Computed values

| Compound | Case | Functional | Remark | TS bond distance of the O–O bond cleaved in the reaction [angstrom] | Lower bound for the imaginary wavenumber at the transition state [cm-1] |
|---|---|---|---|---|---|
| Si0.5Ge0.5(100)-(2×1):H (one H per dimer atom) | etch step H2O2(g) → H2O (near the surface, with no covalent bond to it) + O (on a further Ge and its neighbour Ge), with the surface's Ge-Ge and Ge-Ge parted (the first reaction of H2O2 near the Ge-Ge back bond of (*Ge)(*Si)(*SiH)GeH), near the site: one Ge that starts bonded to Si at 2.38, Ge at 2.44, Ge at 2.44 and Ge at 2.46 Å, 1.22 nm² cell | r2SCAN+rVV10 | one random arrangement of the alloy | 1.86 | 496 |